Calculated properties

Compound, Case, Functional, Remark, Result
BI(a) → B(a) + I(a) dissociation step on the Mo(110) facet, -, r2SCAN+rVV10//rev-vdW-DF2, the same calculation in rev-vdW-DF2 missed its lab check; no saddle was found on the path, energy of the highest point on the proposed path relative to the adsorbed reactant 0.00 eV
the reaction Al(CH3)3* → Al(CH3)2* + CH3* on Al/Ir-terminated IrAl(110), -, optB88-vdW//rev-vdW-DF2, the same calculation in rev-vdW-DF2 missed its lab check; a bond is so stretched that an adsorbate may be little more than its pieces; the path may not begin at the reactant's pose; no saddle was found on the path, energy of the highest point on the proposed path relative to the adsorbed reactant 0.00 eV
the reaction Al(CH3CH(CH2)CH3)2(Cp)* → Al(CH3CH(CH2)CH3)2* + (Cp)* on Al/Ni-terminated NiAl(110), -, r2SCAN+rVV10//rev-vdW-DF2, "the same calculation in rev-vdW-DF2 missed its lab check; no saddle, as the path falls straight to the products; the top lies below the separated reactants or products", "energy of the highest point on the proposed path relative to the adsorbed reactant -0.18 eV; maximum energy along the proposed reaction path, relative to the gas-phase reactant -1.48 eV"
Al(CH3)2Cl2(ads) → Al(CH3)Cl2(ads) + CH3(ads) on γ-TiAl(110) with Al termination, -, RPBE//rev-vdW-DF2, no saddle was found on the path, energy of the highest point on the proposed path relative to the adsorbed reactant 0.85 eV
decomposition of adsorbed Al(CH3CH(CH2)CH3)F2 to adsorbed AlF2 and CH3CH(CH2)CH3 on aluminum-terminated Al3Ti(110), -, rev-vdW-DF2, this method missed its lab check; an earlier saddle may be higher; no saddle was found on the path; the top lies below the separated reactants or products, "energy of the highest point on the proposed path relative to the adsorbed reactant 0.50 eV; maximum energy along the proposed reaction path, relative to the gas-phase reactant -1.49 eV"
"cleavage of oxygen from surface-bound WO2I2, with WOI2 and O both staying adsorbed, on tetragonal WSi2(112) terminated by silicon", -, RPBE//rev-vdW-DF2, the surface itself rearranges; an earlier saddle may be higher; no saddle was found on the path, "energy of the highest point on the proposed path relative to the adsorbed reactant 0.62 eV; maximum energy along the proposed reaction path, relative to the gas-phase reactant -0.88 eV"
elementary step Ta(NH2)I3* → Ta(NH)I3* + H* on the N-terminated (10-11) surface of ε-phase TaN, -, RPBE//rev-vdW-DF2, "the barrier may be far too high, as the path may not begin at the reactant's lowest pose; no saddle was found on the path; a reactant or product has no intact minimum; further bonds break past the saddle", energy of the highest point on the proposed path relative to the adsorbed reactant 0.66 eV
the reaction cyclo[CH(SiI)CHCHCHCH]* → cyclo[CH(Si)CHCHCHCH]* + I* on Si-terminated C54-TiSi2(111), -, r2SCAN+rVV10//rev-vdW-DF2, "the same calculation in rev-vdW-DF2 missed its lab check; no saddle, as the path falls straight to the products", energy of the highest point on the proposed path relative to the adsorbed reactant 0.25 eV
oxygen loss from adsorbed MoOCl3 (MoOCl3* → MoCl3* + O*) on the Mo/Si-terminated (110) slab of tetragonal MoSi2, -, rev-vdW-DF2, "this method missed its lab check; no saddle, as the path falls straight to the products", "energy of the highest point on the proposed path relative to the adsorbed reactant 0.73 eV; maximum energy along the proposed reaction path, relative to the gas-phase reactant -3.90 eV"
"cleavage of the Ni–CH3N(CH2)CH2CH2N(CH3)CH3 bond in adsorbed Ni(CH3N(CH2)CH2CH2N(CH3)CH3)Cl2, yielding NiCl2* + CH3N(CH2)CH2CH2N(CH3)CH3*, on Ni/Si-terminated NiSi(111)", -, optB88-vdW//rev-vdW-DF2, "the same calculation in rev-vdW-DF2 missed its lab check; the barrier may be far too high, as the path may not begin at the reactant's lowest pose; no saddle, as the path falls straight to the products", energy of the highest point on the proposed path relative to the adsorbed reactant 0.26 eV
"Si3H8* -> SiH3SiH2SiH2* + H* on IrSi(011) with Si termination, in the b < a < c setting", -, optB88-vdW//rev-vdW-DF2, the same calculation in rev-vdW-DF2 missed its lab check; it probably has a faster way to split; no saddle was found on the path, "energy of the highest point on the proposed path relative to the adsorbed reactant 0.03 eV; maximum energy along the proposed reaction path, relative to the gas-phase reactant -0.60 eV"
O2_ad → 2 O_ad on Ru(0001) with a preadsorbed O layer of 5.9 atoms nm⁻², slab cell with a surface area of 1.02 nm², r2SCAN+rVV10//rev-vdW-DF2, "the same calculation in rev-vdW-DF2 missed its lab check on clean surfaces' barriers; no saddle, as the path falls straight to the products", energy of the highest point on the proposed path relative to the adsorbed reactant 0.06 eV; peak energy of the proposed pathway relative to the adsorbed products at infinite separation 3.06 eV
dissociation of adsorbed CH3N(CH3)CHCH(CH3)O into CH3N(CH2)CHCH(CH3)O* and H* on Si-terminated NiSi2(111), -, RPBE//rev-vdW-DF2, no saddle was found on the path, energy of the highest point on the proposed path relative to the adsorbed reactant 0.89 eV
"transfer of the cyclic CCHCHCHCH ligand from adsorbed Rh(cyclo[CCHCHCHCH])(C2H4)2 to the Rh(211) surface, giving Rh(C2H4)2* and cyclo[CCHCHCHCH]*", -, RPBE//rev-vdW-DF2, "no saddle, and the path may rise further", energy of the highest point on the proposed path relative to the adsorbed reactant 0.58 eV
scission of surface-bound Co(PF2)(PF3)2 into surface-bound Co(PF3)2 and PF2 on the Al/Co termination of CoAl(110), -, rev-vdW-DF2, "this method missed its lab check; the program warned about an electronic state; no saddle, as the path falls straight to the products", energy of the highest point on the proposed path relative to the adsorbed reactant 0.52 eV
surface reaction WO2Br2_ads → WOBr2_ads + O_ads on single-crystal W(110), -, rev-vdW-DF2, "this method missed its lab check; a bond is so stretched that an adsorbate may be little more than its pieces; the barrier may be far too high, as the path may not begin at the reactant's lowest pose; no saddle, as the path falls straight to the products; further bonds break past the saddle", energy of the highest point on the proposed path relative to the adsorbed reactant 0.52 eV
Al(N(CH3)2)Cp* → Al(N(CH3)2)* + Cp* on Al/Rh-terminated RhAl(110) (* = adsorbed), -, RPBE//rev-vdW-DF2, "no saddle, and the path may rise further", energy of the highest point on the proposed path relative to the adsorbed reactant 0.13 eV
reaction Ir(cyclo[CCH2CH2CHCHCH2CH2CH])(Cp)* → Ir(Cp)* + cyclo[CCH2CH2CHCHCH2CH2CH]* on Ir(111), -, r2SCAN+rVV10//rev-vdW-DF2, the same calculation in rev-vdW-DF2 missed its lab check; no saddle was found on the path, energy of the highest point on the proposed path relative to the adsorbed reactant 1.49 eV
reaction Pt(cyclo[CH2CH2CHCHCH2CHCHCH])* → Pt* + cyclo[CH2CH2CHCHCH2CHCHCH]* on Si-terminated PtSi(011) (axes b < a < c), -, rev-vdW-DF2, "this method missed its lab check; a much lower path may exist; no saddle, and the path may rise further", energy of the highest point on the proposed path relative to the adsorbed reactant 1.35 eV
the reaction MoO(NH)Cl3* → MoO(HCl)NCl2* on Mo/N-terminated β-Mo2N(001), -, RPBE//rev-vdW-DF2, no saddle was found on the path; the top lies below the separated reactants or products, energy of the highest point on the proposed path relative to the adsorbed reactant 1.14 eV
reaction AlCpCl* → AlCl* + (Cp)* on Al-terminated θ-CuAl2(001), -, optB88-vdW//rev-vdW-DF2, the same calculation in rev-vdW-DF2 missed its lab check; no saddle was found on the path, energy of the highest point on the proposed path relative to the adsorbed reactant 0.12 eV